Simulation summary

Ca2MgWO6 (P21/c)
functional: TPSS
strong-absorption onset (α = 10 μm⁻¹): 3.764 eV
optical reflectivity at a wavelength of 589 nm: 16.18 %
index of refraction at 589 nm: 2.346
absorption index k at 589 nm: 0.000
index of refraction at 193 nm: 1.510
absorption index k at 193 nm: 0.362

CaMgGe (P-62m), +2.4% uniaxial strain along [0001]
functional: SOGGA11
strong-absorption onset (α = 10 μm⁻¹): 1.482 eV
optical reflectivity at a wavelength of 589 nm: 57.80 %
index of refraction at 589 nm: 4.568
absorption index k at 589 nm: 3.507
index of refraction at 193 nm: 0.810
absorption index k at 193 nm: 1.691

AgAlS2 (silver aluminum sulfide) (R3m, rhombohedral)
functional: hybrid DFT (HSE06)
strong-absorption onset (α = 10 μm⁻¹): 3.776 eV
optical reflectivity at a wavelength of 589 nm: 19.75 %
index of refraction at 589 nm: 2.599
absorption index k at 589 nm: 0.000
index of refraction at 193 nm: 2.681
absorption index k at 193 nm: 1.282
measured: AgAlS2 (chalcopyrite, I-42d): refractive index = 2.3

NaHSe (P4/nmm)
functional: r2SCAN+D3(BJ)
strong-absorption onset (α = 10 μm⁻¹): 4.909 eV
optical reflectivity at a wavelength of 589 nm: 10.24 %
index of refraction at 589 nm: 1.941
absorption index k at 589 nm: 0.000
index of refraction at 193 nm: 3.093
absorption index k at 193 nm: 1.116

HgLi2SiSe4 (Pmn2_1, orthorhombic)
functional: r2SCANh
strong-absorption onset (α = 10 μm⁻¹): 3.084 eV
optical reflectivity at a wavelength of 589 nm: 19.62 %
index of refraction at 589 nm: 2.590
absorption index k at 589 nm: 0.000
index of refraction at 193 nm: 2.317
absorption index k at 193 nm: 1.433

Ag6Si2O7 (silver pyrosilicate) (P2/c, monoclinic)
functional: mTASK
remark: doubtful: the cell may not be fully relaxed
strong-absorption onset (α = 10 μm⁻¹): 2.621 eV
optical reflectivity at a wavelength of 589 nm: 15.53 %
absorption index k at 589 nm: 0.176

SnPbK2GeSe4 (Cm, monoclinic)
functional: mBEEF
strong-absorption onset (α = 10 μm⁻¹): 1.651 eV
optical reflectivity at a wavelength of 589 nm: 29.93 %
index of refraction at 589 nm: 3.252
absorption index k at 589 nm: 0.698
index of refraction at 193 nm: 1.013
absorption index k at 193 nm: 1.648

CuFeC5N6O (I4mm, tetragonal)
functional: DD-RSH-CAM
strong-absorption onset (α = 10 μm⁻¹): 7.521 eV
optical reflectivity at a wavelength of 589 nm: 4.356 %
index of refraction at 589 nm: 1.528
absorption index k at 589 nm: 0.000
index of refraction at 193 nm: 1.742
absorption index k at 193 nm: 0.004

Al3InAs3P (Amm2, orthorhombic), shear strain of +3% between the [100] and [001] directions
functional: mTASK
strong-absorption onset (α = 10 μm⁻¹): 3.633 eV
optical reflectivity at a wavelength of 589 nm: 21.92 %
index of refraction at 589 nm: 2.760
absorption index k at 589 nm: 0.000
index of refraction at 193 nm: 2.297
absorption index k at 193 nm: 2.734

BaGa4O7 (Pmn21)
functional: DFT (r2SCAN)
strong-absorption onset (α = 10 μm⁻¹): 4.571 eV
optical reflectivity at a wavelength of 589 nm: 8.959 %
index of refraction at 589 nm: 1.854
absorption index k at 589 nm: 0.000
index of refraction at 193 nm: 2.045
absorption index k at 193 nm: 0.454

ZnMgC (F-43m, cubic)
functional: DFT-LDA
strong-absorption onset (α = 10 μm⁻¹): 2.220 eV
optical reflectivity at a wavelength of 589 nm: 32.48 %
index of refraction at 589 nm: 3.601
absorption index k at 589 nm: 0.402
index of refraction at 193 nm: 2.014
absorption index k at 193 nm: 2.862

AuCuBi2O2S2 (P-4m2)
functional: HSE06+D3(BJ)
strong-absorption onset (α = 10 μm⁻¹): 2.167 eV
optical reflectivity at a wavelength of 589 nm: 34.87 %
index of refraction at 589 nm: 3.855
absorption index k at 589 nm: 0.324
index of refraction at 193 nm: 2.533
absorption index k at 193 nm: 2.091

SiCl4 (silicon tetrachloride) (I-43m, cubic), constrained to the SiBr4 lattice
functional: r2SCAN+D3(BJ)
strong-absorption onset (α = 10 μm⁻¹): 7.473 eV
optical reflectivity at a wavelength of 589 nm: 4.411 %
index of refraction at 589 nm: 1.532
absorption index k at 589 nm: 0.000
index of refraction at 193 nm: 1.796
absorption index k at 193 nm: 0.000

SiSe2 (silicon diselenide) (P-3m1, trigonal)
functional: B1WC
strong-absorption onset (α = 10 μm⁻¹): 2.652 eV
optical reflectivity at a wavelength of 589 nm: 27.96 %
index of refraction at 589 nm: 3.242
absorption index k at 589 nm: 0.082
index of refraction at 193 nm: 3.103
absorption index k at 193 nm: 2.703

Sn4TiC5 (P3m1, trigonal)
functional: DFT (PBEsol)
strong-absorption onset (α = 10 μm⁻¹): 2.059 eV
optical reflectivity at a wavelength of 589 nm: 39.32 %
index of refraction at 589 nm: 4.269
absorption index k at 589 nm: 0.613
index of refraction at 193 nm: 1.946
absorption index k at 193 nm: 2.274

Ga6Sr4O12S (I-43m, cubic)
functional: mBJ
strong-absorption onset (α = 10 μm⁻¹): 6.452 eV
optical reflectivity at a wavelength of 589 nm: 5.000 %
index of refraction at 589 nm: 1.576
absorption index k at 589 nm: 0.000
index of refraction at 193 nm: 1.922
absorption index k at 193 nm: 0.144